Simulation summary

## KCu4S3 (space group P4/mmm)
r²SCAN, with independent particles results
film extinction coefficient at 365 nm: 0.48
n (film, λ = 365 nm): 2.79

## Ag3GeO4 (space group P-1)
evGW0 results
calculated band gap E_g: 1.24 eV